Simulation summary

Within PBEsol+SOC, the (001) surface of Co4Ni [Immm] (6.1 Å film) is found to have a density of states within about 0.2 eV of the Fermi energy of 1.141 states/eV per atom, a highest spin magnetic moment among all atomic sites of 1.803 μ_B and a maximum absolute m_orb over all atomic sites of 0.106 μ_B.
A sheet of Si2Se was studied in HSE06, where its E_vac − E_CBM equals 4.5 eV.
Within HSE06, the Cr(Zn) defect in stannite Cu2ZnGeTe4 (site fraction 1/4) is found to have a calculated E_LUMO − E_HOMO of 0.000 eV, a total spin magnetic moment of the cell of 4 μ_B and a highest spin magnetic moment among all atomic sites of 3.903 μ_B.
Within PBEsol+DMFT, TiAl3Ir4Co16 [P-43m] is found to have a maximum long-time d-shell magnetic moment in the paramagnetic phase of 0.712 μ_B, a maximum equal-time d-shell moment of 1.597 μ_B and a quasiparticle mass enhancement of 1.942.
Within PET-OMAD-S (machine-learned potential), monoclinic ordered Ta0.5Nb0.5P [C2] is found to have a Hill shear modulus of 100.2 GPa, a Hill-averaged Young's modulus of 255.4 GPa and a ν_VRH of 0.275.
Within r2SCAN, the orthorhombic CoNi5 (010) surface [Cmmm] (10.4 Å thin film) is found to have a WF of 4.8 eV.
Within LDA, η-Ta2N3 [Pnma] is found to have a density of states within about 0.4 eV of the Fermi energy of 0.290 states/eV per atom.
The neutral v(Ta) defect in tetragonal TaCuGe2 [P4/nmm] (pure-element reservoirs, 32-atom supercell) was studied in PBEsol, where its formation energy E_f equals 1.6 eV.